Computed values

Formula & Symmetry & System & Functional & Remark & A_iso(¹⁷⁷Hf) [MHz] & ¹⁷⁷Hf anisotropic hyperfine parameter b (A∥ = a + 2b) [MHz] \\
\hline
monoclinic HfO2 & P21/c & Ca on Hf's site next to N on O's site, charge 0, spin 1/2, on the O site with 3 Hf at a mean 2.08 Å, about C1 symmetry, nucleus: Hf with 7 O at 2.07 to 2.24 Å and 1 N at 2.28 Å, 2.28 Å from the atom with the most spin & r2SCAN on HSE06 geometries & the isotropic part lacks core polarization & -10.0 & -0.42 \\